DFT results

Q: What does PET-MAD-S 1.6+D3(BJ) (machine-learned potential) give for CaThBr6 (C2/m)?
A: The lowest optical phonon at the zone centre (negative if imaginary) is 29.51 cm⁻¹.

Task: estimate the PBEsol+SOC result for AuCu (Pm-3m) (remark: doubtful).
Answer: mean Fermi velocity 10.47 10⁵ m/s

Q: What does DFT (PBEsol) give for MgZn₂S₃ (P3m1) (+1% (0001) biaxial strain)?
A: The volume is 20 Å³/atom.

Task: estimate the rev-vdW-DF2 result for gamma-InSe (R3m) (at 1.5 GPa).
Answer: volume 28 Å³/atom